Formula & Case & Functional & Remark & Result \\
\hline
the reaction CH2C(CH2)NCCH2* → CH2CNCCH2* + CH2* on Co/Si-terminated CoSi2(110) & - & rev-vdW-DF2 & this method missed its lab check & activation barrier from the adsorbed reactant 1.37 eV \\
the reaction Rh(EtCp)(cod)* → Rh(cyclo[CH2CH2CHCHCH2CHCHCH])(EtCp)* + H* on Rh(211) & cod: 1,5-cyclooctadiene & optB88-vdW//rev-vdW-DF2 & the same calculation in rev-vdW-DF2 missed its lab check; an adsorbate's ring lies on the surface, and has nearly left its metal & activation barrier from the adsorbed reactant 0.55 eV \\
the reaction CH3CH2I* → C2H5* + I* on Ir(111) precovered with 1.9 (EtCp) per nm² & 1.61 nm² cell & optB88-vdW//rev-vdW-DF2 & the same calculation in rev-vdW-DF2 missed its lab check on clean surfaces' barriers; further bonds break past the saddle & activation barrier from the adsorbed reactant 0.44 eV; reverse activation barrier from the separately adsorbed products 1.64 eV \\
reaction Me-amd* → CH3NC(CH3)NCH2* + H* on Sc/Si-terminated ScSi(010) (axes c < a < b) & Me-amd: N,N'-dimethylacetamidinate & optB88-vdW//rev-vdW-DF2 & the same calculation in rev-vdW-DF2 missed its lab check & activation barrier from the adsorbed reactant 1.45 eV \\
reaction Ru(CH3)Cp(CO)2* → Ru(CH3)Cp(CO)* + CO* on Ru(0001) precovered with 7.5 NH per nm² & 1.59 nm² of surface per periodic cell & RPBE//rev-vdW-DF2 & the layer has a lower arrangement that the search missed; the reactant is unbound in this method, so this means little & activation barrier from the adsorbed reactant 0.13 eV \\
the reaction CH3C(CH2)NCCH3* → CH3CNC(CH2)CH2* + H* on Al/Cu-terminated θ-CuAl2(101) & - & rev-vdW-DF2 & this method missed its lab check & activation barrier from the adsorbed reactant 1.02 eV \\
dissociation of AlI$_{3}$* into AlI$_{2}$* and I* on the Al-terminated Al$_{3}$Ti(110) surface precovered with 17.1 Al atoms/nm² & 1.4 nm² of surface per periodic cell & optB88-vdW//rev-vdW-DF2 & the same calculation in rev-vdW-DF2 missed its lab check on clean surfaces' barriers; the surface itself rearranges & activation barrier from the adsorbed reactant 0.10 eV \\
the reaction AlH(CH3)2* → Al(CH3)2* + H* on Al/Ni-terminated NiAl(110) precovered with 5.3 CH3 per nm² & 0.94 nm² cell & rev-vdW-DF2 & this method missed its lab check on clean surfaces' barriers & activation barrier from the adsorbed reactant 0.25 eV; reverse activation barrier from the separately adsorbed products 0.28 eV; energy of the transition state relative to the gas-phase reactant -1.70 eV; energy of the transition state less that on the clean surface, both relative to the gas 0.02 eV \\
reaction Zr(CH2)(CH3)Cp2* → Zr(CH3)Cp2* + CH2* on Al-terminated D023-ZrAl3(110) & - & optB88-vdW//rev-vdW-DF2 & the same calculation in rev-vdW-DF2 missed its lab check; the barrier may be too low, as DFT didn't follow the whole path & activation barrier from the adsorbed reactant 1.16 eV \\
the reaction Pt(CH3)3(Cp)* → Pt(CH3)3* + (Cp)* on Pt(111) & - & rev-vdW-DF2 & this method missed its lab check; only an estimate, as no saddle converged & activation barrier from the adsorbed reactant 0.56 eV; energy of the transition state relative to the gas-phase reactant -0.72 eV \\
the reaction AlCl3* → AlCl2* + Cl* on Al-terminated RuAl(100) precovered with 2.5 Me-amd per nm² & 1.61 nm² cell, Me-amd: N,N'-dimethylacetamidinate & rev-vdW-DF2 & this method missed its lab check on clean surfaces' barriers; the layer rearranges into a higher form than its reference, and a lower one may exist; the barrier may be too high, as the path starts above the reactants' lowest state; the saddle has no imaginary mode on a rigid slab & activation barrier from the adsorbed reactant 0.49 eV \\
reaction MoH2Cp2* → MoH2(cyclo[CCHCHCHCH])(Cp)* + H* on Si-terminated tetragonal MoSi2(112) precovered with 19.4 Mo per nm² & 1.65 nm² of surface per periodic cell & RPBE//rev-vdW-DF2 & an adsorbate's ring lies on the surface, and has nearly left its metal; an adsorbed state may be short-lived & activation barrier from the adsorbed reactant 0.74 eV \\